Q: What does r2SCAN+D3(BJ) give for beta-mercury(I) molybdate in P2_1/c (+1.6% [001] uniaxial strain) (remark: doubtful)?
A: The electron effective mass is 1.08 m_e.

Task: estimate the DFT (PBE) result for LaInS3 in P3m1.
Answer: electron effective mass 0.29 m_e

Q: What does PBE+SOC give for MgGeNP in P3m1 (+2% uniaxial strain along [11-20])?
A: The electron effective mass is 0.30 m_e.

Q: What does DFT (PBEsol) give for Bi2OSeCl2 in P-4m2?
A: The electron effective mass is 0.28 m_e.